First-principles data

compound & space group & case & theory & result \\
\hline
tetragonal MnNi & P4/mmm & with the lattice vectors of PtMn & PBE & electronic density of states near the Fermi level (within about 0.4 eV) 0.847 states/eV per atom; maximum atom-resolved spin moment 3.591 μ_B \\
trigonal WTa$_4$S$_8$ & P$\bar{3}$m1 & - & r2SCAN & electronic density of states near the Fermi level (within about 0.4 eV) 0.447 states/eV per atom \\